Simulation summary

At the SevenNet-l3i5 (machine-learned potential) level, cubic CuMgNbNi (F-43m) shows a ΔH<sub>f</sub> of -0.04 eV per atom.

At the MACE-MPA-0 (machine-learned potential) level, tetragonal CIn<sub>2</sub>Sc<sub>4</sub> (I4/mmm) (remark: doubtful: the cell is unstable against strain in DFT) shows a stiffness matrix element C11 of 112.3 GPa, a stiffness matrix element C12 of 31.60 GPa, a stiffness matrix element C13 of 34.82 GPa, a stiffness matrix element C33 of 108.5 GPa and a stiffness matrix element C44 of -17.06 GPa.

According to GGA-PBEsol, tetragonal BaMgZn (P4/nmm) (remark: doubtful: the average over energy may be far from the value at the Fermi level itself, and can even change the other way) has a D(E) averaged from about 0.2 eV below to about 0.2 eV above E<sub>F</sub> of 0.801 states/eV per atom.

According to HSE, rhombohedral Ge<sub>2</sub>Mg<sub>3</sub>O<sub>8</sub>Zn (R-3m) has an effective mass of electrons of 0.32 m₀.

At the rVV10 level, trigonal ordered VS₀.₅Se₀.₅Te (P3m1) shows a bulk modulus of 33 GPa.

At the DD-PBE0 level, monoclinic La<sub>4</sub>N<sub>2</sub>S<sub>3</sub> (C2/c) (under uniaxial strain of -3% in the [010] direction) shows a calculated bandgap of 2.76 eV.

At the GGA-PBEsol level, monoclinic AlGaInN<sub>4</sub>Y (Pm) shows a bulk modulus of 143 GPa.

According to GGA-PBEsol, NaAg3SiSe4 (P-43m) has a calculated bandgap of 0.55 eV.

According to MVS, trigonal CdLiO<sub>2</sub>Rb (P3m1) has a calculated direct gap E<sub>g</sub>,dir of 2.058 eV.

According to EAM (force field), cubic AgCu<sub>4</sub>Zr (F-43m) (remark: without LO-TO splitting) has a highest optical phonon frequency at Γ of 357 cm⁻¹.

According to SevenNet-l3i5 (machine-learned potential), tetragonal CuGeInS<sub>4</sub> (I-4) ((100) biaxial strain, ε = +1%) has an E<sub>strained</sub> − E<sub>unstrained</sub> of 0.772 meV per atom and a half-trace of the in-plane stress tensor (compression negative) of 0.530 GPa.

At the PET-OMat-S (machine-learned potential) level, orthorhombic CuPt<sub>2</sub>Zn (Cmmm) shows a volume per atom of 14.2 Å^3/atom.

At the r²SCAN level, ringwoodite (magnesium orthosilicate) ((110) biaxial strain, ε = +3%) shows a lowest zone-center optical phonon frequency (negative if imaginary) of 179.8 cm⁻¹, a relative permittivity ε<sub>r</sub> (electronic contribution, averaged over directions) of 2.926 and a polarization-averaged long-wavelength refractive index of 1.711. Experiment gives unstrained Mg2SiO4 (olivine) a refractive index of 1.651 (at 589 nm, mean index).

According to DD-r2SCANH, tetragonal BaN<sub>2</sub>Ti (P4/nmm) (lattice fixed to that of BaHfN<sub>2</sub>) has a calculated bandgap of 1.85 eV.

According to GGA-PBEsol, tetragonal Cu<sub>8</sub>NiPt (P4/m) (under biaxial strain of +1.6% in the (001) plane, other dimensions fixed) has an E<sub>strained</sub> − E<sub>unstrained</sub> of 6.905 meV per atom and a half-trace of the in-plane stress tensor (compression negative) of 5.691 GPa.

According to r²SCAN, RbHgAlF6 (P312) (on the lattice of RbHgGaF6) has a lowest zone-center optical phonon frequency (negative if imaginary) of 53.15 cm⁻¹.

According to MACE-MPA-0 (machine-learned potential), tetragonal CaPdSi (P4/nmm) has a lowest zone-center optical phonon frequency (negative if imaginary) of 85.77 cm⁻¹.

According to r²SCAN, monoclinic Ca<sub>2</sub>N<sub>2</sub>S (C2/c) (under uniaxial strain of -0.8% in the [010] direction) has a lowest zone-center optical phonon frequency (negative if imaginary) of 92.47 cm⁻¹.

At the BEEF-vdW level, Ag2Hg2Sc2TeS5 (P1) (remark: doubtful) shows a hole eff. mass (directional harmonic avg.) of 0.627 m₀.

According to vdW-DF-C09, MgAu5As (P4/mmm) (remark: without LO-TO splitting) has a highest optical phonon frequency at Γ of 241 cm⁻¹.

At the optB86b-vdW level, tetragonal InNiZr<sub>2</sub> (P4/mmm) shows a volume per atom of 18.8 Å^3/atom.

At the HSE level, rhombohedral Ga<sub>2</sub>N<sub>7</sub>Sc<sub>2</sub>Y<sub>3</sub> (R-3m) (lattice fixed to that of Y<sub>3</sub>Sc<sub>2</sub>Al<sub>2</sub>N<sub>7</sub>) shows a calculated direct gap E<sub>g</sub>,dir of 1.889 eV.

According to PET-OMat-S+D3(BJ) (machine-learned potential), monoclinic Ga<sub>2</sub>In<sub>2</sub>SSe<sub>3</sub> (Pm) ((001) biaxial strain, ε = -3%) (remark: without LO-TO splitting) has a highest optical phonon frequency at Γ of 305 cm⁻¹.

According to r²SCAN, BaSrSeSO8 (P3m1) has a relative permittivity ε<sub>r</sub> (electronic contribution, averaged over directions) of 2.438, a polarization-averaged long-wavelength refractive index of 1.561 and a signed birefringence (n<sub>ε</sub> − n<sub>ω</sub>) of -0.021.